## Cd6S3TeSe2 (P31m)
HSE03 results
remark: doubtful: it includes the strain energy of another functional's geometry
energy of mixing from Cd2SSe and Cd2STe in the P3m1 structure: -0.436 meV/atom